Computed values

1. α-cristobalite SiO2(101) with 4.9 single silanols per nm², band of the O-H stretch of hydrogen-bonded OH bonded to Si (the lower in wavenumber of 2 such; one mode per cell) at the reacting site before the step In-O-H* + HfCl4 → In-O-HfCl3* + HCl (earlier: InMe3 binds at O-H and loses Me as CH4, then H2O replaces the grafted group's Me with OH, releasing CH4 (twice)), 1.6 nm² cell: r2SCAN+rVV10 (remark: such values missed their lab check in r2SCAN+rVV10; rough for a hydrogen-bonded group) anharmonic vibrational frequency in the Morse approximation 3063 cm-1